First-principles data

Ti2SnPtS8 in P3m1; DFT-LDA; computed HOMO-LUMO gap 0.109 eV
chalcopyrite CuGaTe2, platinum atom occupying a gallium lattice site (Pt_Ga), 1 in every 8 substituted; rev-vdW-DF2; computed HOMO-LUMO gap 0.000 eV
ε-In2S3, arsenic atom occupying a sulfur lattice site (As_S), 1 in every 18 substituted; r²SCAN; computed HOMO-LUMO gap 0.185 eV
Cd4Zn2S5Te in P1, antimony atom occupying a sulfur lattice site (Sb_S) (site 5 of 5), 1 in every 10 substituted; GGA-PBEsol; computed HOMO-LUMO gap 0.000 eV
LT-TiPtGe, chromium atom occupying a germanium lattice site (Cr_Ge), 1 in every 8 substituted; r²SCAN; computed HOMO-LUMO gap 0.096 eV
In4Al3As6Sb in Cm, neutral arsenic vacancy (V_As) (site 3 of 6), supercell size: 42 atoms; GGA-PBEsol; computed HOMO-LUMO gap 0.000 eV
InGaAs2 in I-42m, Pb substituting for Ga (site 2 of 2), 25% Pb; HSE; computed HOMO-LUMO gap 0.000 eV
Ge6S3SeTe2 in P1, bismuth atom occupying a tellurium lattice site (Bi_Te) (site 1 of 2), 1 in every 4 substituted; AM05; computed HOMO-LUMO gap 0.000 eV
wolframite-type ZnMoO4, germanium atom occupying an oxygen lattice site (Ge_O) (2-fold site), dopant: Ge, 12.5%; DFT-LDA; computed HOMO-LUMO gap 0.019 eV
antiperovskite Sr3SnO in Pm-3m; HSEsol; computed HOMO-LUMO gap 0.102 eV
Zr2N2O in Immm, vanadium atom occupying a zirconium lattice site, doped with 10% vanadium, biaxially strained by +3% in the ordered crystal's own (100) plane; HSE; computed HOMO-LUMO gap 2.559 eV; cell spin magnetic moment 1 μ_B; largest local spin magnetic moment μ_spin 0.734 μ_B
Si2GeSn in Pmm2, B substituting for Si (next to 2 Ge and 2 Si), under +1.5% of biaxial strain in the (001) plane ({001} on the underlying tetragonal axes), 6.25% B; GGA-PBEsol; computed HOMO-LUMO gap 0.000 eV
Cu2HgSnTe4 in I-42m, palladium atom occupying a mercury lattice site (Pd_Hg), 1 in every 4 substituted; r²SCAN; computed HOMO-LUMO gap 0.000 eV
InGa4AlSb6 in P2, tin atom occupying an antimony lattice site (Sn_Sb) (next to 1 Al, 2 Ga and 1 In), 1 in every 24 substituted; HSE; computed HOMO-LUMO gap 0.000 eV
RbScCr2O8 in C2/m, neutral chromium interstitial (Cr_i), supercell size: 36 atoms; PBEsol+U; computed HOMO-LUMO gap 0.527 eV
Cs3PoSe in P-6, antimony atom occupying a polonium lattice site (Sb_Po) (site 2 of 2), 1 in every 6 substituted; PBE0; computed HOMO-LUMO gap 1.717 eV; cell spin magnetic moment 1 μ_B; largest local spin magnetic moment μ_spin 0.451 μ_B